## W5Si3 in I4/mcm, no. 140, structure type W5Si3, shear plane (110), shear direction [1-11], other σij = 0
DFT (r2SCAN) results
length of the most stretched W–Si bond at 17.5% shear strain: 2.901 angstrom
length of the most stretched W–Si bond at 21% shear strain: 2.995 angstrom
length of the most stretched W–Si bond at 22.8% shear strain: 3.065 angstrom
length of the most stretched W–Si bond at 24.5% shear strain: 3.153 angstrom